Simulation summary

formula	space group	case	theory	remark	result
gas-phase reaction BMe2(NHtBu) → BMe2 + NHtBu	-	-	ωB97M(2)//PBE0-D3(BJ)	not checked against measurements	BDE_298 544.7 kJ/mol
free pair of neutral zinc and rhenium atoms	-	lowest-lying state found, measured from the free-atom dissociation limit	scalar-relativistic Hartree-Fock	not checked against measurements; lacks spin-orbit coupling, which matters here	E_int at R = 1.6 Å 15.55 eV; E_int at R = 1.8 Å 7.733 eV; E_int at R = 2 Å 4.038 eV; E_int at R = 2.2 Å 2.259 eV; E_int at R = 2.4 Å 1.347 eV; E_int at R = 2.6 Å 0.853 eV
monoclinic HfO2	P2_1/c	N–H defect pair (N_O–H_i), charge -1, spin 1/2, on the O site with 3 Hf at a mean 2.08 Å, about C1 symmetry, nucleus: Hf with 6 O at 2.11 to 2.25 Å, 1 N at 2.15 Å and 1 H at 2.39 Å, with the most spin	r2SCAN on HSE06 geometries	this charge is never the stable one	spin density integrated over the atom's Voronoi cell 0.231 electrons
monoclinic (P21/c) HfO2 with Y on 12.5% of the cation sites and compensating vacancies on 3.12% of the O sites, with the dopants filling adjacent cation planes in turn, normal to the polar phase's a axis	-	unstrained Hf28Y4O62 supercell	GGA-PBEsol	-	⟨ε^S⟩, static relative permittivity 17.7; lowest principal clamped static permittivity ε^S 14.9; intermediate principal low-frequency dielectric constant at constant strain, ionic plus electronic 18.4; highest principal static relative permittivity at constant strain 19.8
gas-phase dissociation IrCp(CO)(PMe3) → Ir(CO)(PMe3) + Cp	-	-	r2SCAN-D4//ωB97X-D3(BJ)	not checked against measurements	bond strength (BDE, 0 K) 3.91 eV
amorphous InGaZnO4 with a low mass density of 5.53 g cm⁻³	-	O atom (bonded to 2 In and 2 Ga; 3.66 Å from the defect) at interstitial H (charge +1; as a hydroxyl; nearest metals In at 2.6 Å, In at 2.6 Å, Zn at 2.8 Å, Ga at 3.0 Å and Ga at 3.0 Å)	HSE06 on r2SCAN geometries	such values missed their lab check; a learned potential made the glass	¹⁷O quadrupole coupling C_Q (eQV_zz/h) 1.53 MHz
the reaction AlH3(N(CH3)3)* → AlH2(N(CH3)3)* + H* on Al/Ni-terminated NiAl(110)	-	-	optB88-vdW//rev-vdW-DF2	this method puts whole depositions too far uphill	surface reaction energy ΔE, each adsorbate in its own cell -0.08 eV
beta-Si3N4 (0001) with 6.0 OH and 6.0 NH groups per nm²	-	reaction O-H* + HfCl4 → O-HfCl3* + HCl, A = 1.50 nm² per cell	rev-vdW-DF2//r2SCAN+rVV10	not checked against measurements; the slab has a lower form	ΔE_rxn (separated reactants → adsorbed products) 0.08 eV; reaction energy between isolated reactants and isolated products 0.43 eV; E(separated products) − E(separated reactants), with the surface annealed -0.03 eV; energy required to desorb the gaseous product 0.35 eV